1. Y₃NiCu₂Al₃ (P6̄2m, no. 189): DFT (PBEsol) (remark: without LO-TO splitting) highest-frequency Γ mode without LO–TO splitting 303 cm^-1
2. Sr2AgZn (Amm2): DFT (PBEsol) (remark: without LO-TO splitting) highest-frequency Γ mode without LO–TO splitting 144 cm^-1
3. PtCu₅ (P2/m, no. 10): PET-OMAD-S (machine-learned potential) (remark: without LO-TO splitting) highest-frequency Γ mode without LO–TO splitting 260 cm^-1
4. LaIrAl (P6̄2m, no. 189): PET-OMat-S (machine-learned potential) (remark: without LO-TO splitting) highest-frequency Γ mode without LO–TO splitting 313 cm^-1
5. Sc₃GeS₂ (Immm, no. 71): DFT (PBEsol) (remark: without LO-TO splitting) highest-frequency Γ mode without LO–TO splitting 311 cm^-1
6. Cu₂CrS₄ (P4̄2m, no. 111): rVV10 (remark: without LO-TO splitting) highest-frequency Γ mode without LO–TO splitting 452 cm^-1
7. Ga₃Al₂N₃P₂ (R3m, no. 160): DFT (PBEsol) (remark: without LO-TO splitting) highest-frequency Γ mode without LO–TO splitting 692 cm^-1
8. CsIBr₂ (R3̄m, no. 166): DFT (PBEsol) (remark: without LO-TO splitting) highest-frequency Γ mode without LO–TO splitting 168 cm^-1
9. CoPt₄Cu₅ (P1̄, no. 2): MACE-MPA-0 (machine-learned potential) (remark: without LO-TO splitting) highest-frequency Γ mode without LO–TO splitting 213 cm^-1
10. Ca₂Au₂Cu (Immm, no. 71): MACE-MPA-0 (machine-learned potential) (remark: without LO-TO splitting) highest-frequency Γ mode without LO–TO splitting 181 cm^-1
11. CaBiBS₄ (C2/m, no. 12): PET-OMat-S+D3(BJ) (machine-learned potential) (remark: without LO-TO splitting) highest-frequency Γ mode without LO–TO splitting 886 cm^-1
12. Ag3Br2Cl2 (P-1): DFT (PBEsol) (remark: without LO-TO splitting) highest-frequency Γ mode without LO–TO splitting 224 cm^-1
13. In₄GaAs₃Sb₂ (R3m, no. 160): DFT (PBEsol) (remark: without LO-TO splitting) highest-frequency Γ mode without LO–TO splitting 216 cm^-1
14. Nb₅Al (Cmmm, no. 65): DFT (PBEsol) (remark: without LO-TO splitting) highest-frequency Γ mode without LO–TO splitting 319 cm^-1
15. ScTl₅S₄ (C2/m, no. 12): rVV10 (remark: without LO-TO splitting) highest-frequency Γ mode without LO–TO splitting 262 cm^-1
16. FeCoPt₄Ni₄ (P4mm, no. 99): EAM (force field) (remark: doubtful: it relaxed to a cell whose proportions differ from the given one's by over 8%; without LO-TO splitting) highest-frequency Γ mode without LO–TO splitting 310 cm^-1
17. V₃Fe₂ (P4/mmm, no. 123): SevenNet-0 (machine-learned potential) (remark: without LO-TO splitting) highest-frequency Γ mode without LO–TO splitting 260 cm^-1
18. ZnReF₆ (R3̄, no. 148): SevenNet-l3i5 (machine-learned potential) (remark: without LO-TO splitting) highest-frequency Γ mode without LO–TO splitting 650 cm^-1
19. CsKS (P4/nmm): PET-MAD-S 1.6+D3(BJ) (machine-learned potential) (remark: without LO-TO splitting) highest-frequency Γ mode without LO–TO splitting 190 cm^-1
20. Zr₄AlC₂Sb (P6̄m2, no. 187): PET-MAD-S 1.6 (machine-learned potential) (remark: without LO-TO splitting) highest-frequency Γ mode without LO–TO splitting 562 cm^-1
21. Y₆In₅Ga (Cmmm, no. 65): DFT (PBEsol) (remark: without LO-TO splitting) highest-frequency Γ mode without LO–TO splitting 183 cm^-1
22. Rb₂YScS₄ (P3̄m1, no. 164): DFT (PBEsol) (remark: without LO-TO splitting) highest-frequency Γ mode without LO–TO splitting 334 cm^-1
23. Rb2HgGeSe4 (I-42m): DFT (PBEsol) (remark: without LO-TO splitting) highest-frequency Γ mode without LO–TO splitting 264 cm^-1
24. TiMo2 (I4/mmm): DFT (PBEsol) (remark: without LO-TO splitting) highest-frequency Γ mode without LO–TO splitting 264 cm^-1